Simulation summary

compound; system; theory; remark; isotropic static electronic polarizability [Å^3]
gaseous GaMeCl2; name: dichloro(methyl)gallium; ωB97M-V without VV10//ωB97X-D3(BJ); not checked against measurements; 10.2
gaseous W(OMe)3; name: trimethoxotungsten; ωB97M-V without VV10//ωB97X-D3(BJ); not checked against measurements; 16.2
gaseous RhCp(CO); name: carbonyl(cyclopentadienyl)rhodium; ωB97M-V without VV10//ωB97X-D3(BJ); "not checked against measurements; a ground state's spin is unsure"; 15.4
gaseous HfOI2; name: diiodooxohafnium; ωB97M-V without VV10//ωB97X-D3(BJ); not checked against measurements; 16.5
gaseous PbCl4; name: lead tetrachloride; ωB97M-V without VV10//ωB97X-D3(BJ); not checked against measurements; 15.5
gaseous SH; name: sulfanyl radical; ωB97M-V without VV10//ωB97X-D3(BJ); not checked against measurements; 3.38
gaseous InH3(py); name: trihydrido(pyridine)indium; ωB97M-V without VV10//ωB97X-D3(BJ); not checked against measurements; 15.9
gaseous SiH2(OH)2; name: dihydroxysilane; ωB97M-V without VV10//ωB97X-D3(BJ); not checked against measurements; 5.22
gaseous SnCl4(SMe2); name: tetrachloro(dimethyl sulfide)tin; ωB97M-V without VV10//ωB97X-D3(BJ); not checked against measurements; 21.1
gaseous [GaF3]2; name: gallium trifluoride dimer; ωB97M-V without VV10//ωB97X-D3(BJ); not checked against measurements; 7.01
gaseous Mo(CO)6; name: hexacarbonylmolybdenum; ωB97M-V without VV10//ωB97X-D3(BJ); not checked against measurements; 21.0
gaseous PtF4; name: platinum tetrafluoride; ωB97M-V without VV10//ωB97X-D3(BJ); not checked against measurements; 6.58